When SiTi5(10-10) surface [R32, no. 155] (8.6 Å thick layer) is calculated with BEEF-vdW (remark: doubtful: it includes the strain energy of another functional's geometry), the surface formation energy is 2.1 J/m^2.
When the (001) face of indium monophosphide (InP) [P4_2/mnm, no. 136] (10.4 Å thick layer) is calculated with HSE06, the surface formation energy is 0.7 J/m^2. Experimentally, InP (F-43m) has a surface energy of 0.86 J/m² ((110) face, fracture surface energy).
We ran r2SCAN on the (110) surface of RuIrO4 [I41md] (4.5 Å film) and found that its surface formation energy is 2.1 J/m^2.
When ordered Hf0.5Ti1.5CN(11-20) surface [R3m, no. 160] (4.6 Å thick layer) is calculated with r2SCAN, the surface formation energy is 3.5 J/m^2.